| Compound | Theory | Length of the new molybdenum–hydrogen bond in the first reaction product [Å] | Mayer's bond order for the new molybdenum-hydrogen bond in the first-listed product | net atomic charge of Mo in the first product by Hirshfeld partitioning [e] | Interatomic distance R(Si-F) of the newly created bond in the second product [Å] | BO_Mayer(Si–F) of the new bond in product 2 | net charge on Si in the second product from Hirshfeld population analysis [e] |
|---|---|---|---|---|---|---|---|
| exchange reaction MoO2F2(g) + SiH(CH3)3(g) → MoH(O)2F(g) + SiF(CH3)3(g) | ωB97X-D3(BJ) | 1.70 | 0.93 | 0.97 | 1.62 | 1.07 | 0.45 |